r2SCAN+rVV10 run on rhombohedral CsK2ScCl6 (cesium potassium scandium chloride) (space group R3, rhombohedral) finished: effective electron mass in the c direction = 22 m₀
DFT (r2SCAN) run on rhombohedral K2PbCr2O8 (potassium lead chromium oxide) (space group R-3m, rhombohedral) finished: ab-plane effective electron mass = 1.3 m₀
DFT (r2SCAN) run on RbFeNbS3 (space group P21/m) finished: electron effective mass along the b axis = 0.39 m₀, effective electron mass in the c direction = 1.9 m₀
r2SCAN+rVV10 run on trigonal CsTlTiBr6 (cesium thallium titanium bromide) (space group P312, trigonal) finished: ab-plane effective electron mass = 18 m₀, effective electron mass in the c direction = 11 m₀
DFT (r2SCAN) run on ZnScInS3 (space group Cmcm) finished: conduction-band effective mass along a = 0.56 m₀, electron effective mass along the b axis = 1.5 m₀, effective electron mass in the c direction = 3.4 m₀
DFT (r2SCAN) run on orthorhombic LiScZrS4 (lithium scandium zirconium sulfide) (space group Imma, orthorhombic) finished: conduction-band effective mass along a = 0.34 m₀, electron effective mass along the b axis = 0.61 m₀, effective electron mass in the c direction = 0.87 m₀
DFT (r2SCAN) run on orthorhombic Hf2N2Se (space group Immm, orthorhombic) finished: electron effective mass along the b axis = 0.32 m₀, conduction-band effective mass along a = 0.38 m₀
r2SCAN+rVV10 run on tetragonal BaGaAlTe4 (barium gallium aluminum telluride) (space group P4/nbm, tetragonal) finished: ab-plane effective electron mass = 0.29 m₀, effective electron mass in the c direction = 0.26 m₀
r2SCAN+rVV10 run on monoclinic CsCuHgS2 (cesium copper mercury sulfide) (space group P2/c, monoclinic) finished: m_e* at 3° from [10−1] = 0.40 m₀, electron effective mass along the b axis = 0.85 m₀, m_e* at 8° from [101] = 1.2 m₀
r2SCAN+rVV10 run on C22H14Cl2F4N6O2Zn (space group C2) finished: conduction-band effective mass along a = 2.8 m₀, electron effective mass along the b axis = 14 m₀
r2SCAN+rVV10 run on trigonal CsRbNaP (cesium rubidium sodium phosphide) (space group P-3m1, trigonal) finished: ab-plane effective electron mass = 0.19 m₀, effective electron mass in the c direction = 0.26 m₀
r2SCAN+rVV10 run on triclinic C6H9F6NdO9 (space group P-1, triclinic) finished: electron effective mass in a direction tilted 10 degrees from the a axis = 2.0 m₀, electron effective mass at 9° from the c axis = 2.4 m₀, m_e* at 10° from the (010) plane normal = 14 m₀
r2SCAN+rVV10 run on trigonal Mo2WSe4S2 (space group P3m1, trigonal) finished: ab-plane effective electron mass = 0.29 m₀
DFT (r2SCAN) run on triclinic Ba8Al10O41B12 (space group P-1, triclinic) finished: m_e* at 15° from [11−1] = 0.53 m₀, m_e* at 12° from [1−10] = 0.56 m₀, m_e* at 8° from [111] = 0.60 m₀
r2SCAN+rVV10 run on tetragonal CsTl2ZnCl5 (cesium thallium zinc chloride) (space group I4/mcm, tetragonal) finished: ab-plane effective electron mass = 0.56 m₀, effective electron mass in the c direction = 1.1 m₀
r2SCAN+rVV10 run on LiAgPuCl6 (space group P-31c) finished: ab-plane effective electron mass = 22 m₀
DFT (r2SCAN) run on orthorhombic Na2GeO3 (sodium metagermanate) (space group Cmc21, orthorhombic) finished: effective electron mass in the c direction = 0.42 m₀, electron effective mass along the b axis = 0.44 m₀, conduction-band effective mass along a = 0.46 m₀
DFT (r2SCAN) run on K2La2IrO7 (space group R-3c) finished: ab-plane effective electron mass = 5.2 m₀
DFT (r2SCAN) run on orthorhombic CsCuAlF6 (cesium copper aluminum fluoride) (space group Pnma, orthorhombic) finished: conduction-band effective mass along a = 7.5 m₀, effective electron mass in the c direction = 20 m₀, electron effective mass along the b axis = 39 m₀
r2SCAN+rVV10 run on Ac3SbN2 (space group Cmcm) finished: effective electron mass in the c direction = 0.41 m₀, electron effective mass along the b axis = 0.44 m₀, conduction-band effective mass along a = 0.74 m₀
r2SCAN+rVV10 run on triclinic C11H9AuCl3N (space group P-1, triclinic) finished: m_e* at 18° from [11−1] = 19 m₀, m_e* at 4° from [1−11] = 45 m₀
DFT (r2SCAN) run on monoclinic Na3Ce2PuS6 (sodium cerium plutonium sulfide) (space group C2/m, monoclinic) finished: electron effective mass along the b axis = 21 m₀
r2SCAN+rVV10 run on La2Se3 (space group Pnma) finished: electron effective mass along the b axis = 0.49 m₀, effective electron mass in the c direction = 0.55 m₀, conduction-band effective mass along a = 0.70 m₀
r2SCAN+rVV10 run on orthorhombic Ca2YGaTe5 (calcium yttrium gallium telluride) (space group Cmc21, orthorhombic) finished: conduction-band effective mass along a = 0.15 m₀, effective electron mass in the c direction = 0.27 m₀, electron effective mass along the b axis = 4.8 m₀